## single Co adatom on the Al(111) surface alloy with 25 at.% In in the outermost layer
transition-state theory on PBEsol with r²SCAN+rVV10's prefactor results
remark: not checked against measurements; the adatom is metastable, as it's lower once it enters or rearranges the surface; functionals disagree on its spin; the added element's arrangement is assumed; the prefactor is assumed, and may be tenfold off
Γ_ex per path for adatom exchange with a surface atom at 25 °C: 3.3e+06 s⁻¹
Γ_ex per path for adatom exchange with a surface atom at 100 °C: 5.4e+07 s⁻¹
Γ_ex per path for adatom exchange with a surface atom at 250 °C: 1.3e+09 s⁻¹
Γ_ex per path for adatom exchange with a surface atom at 400 °C: 7.6e+09 s⁻¹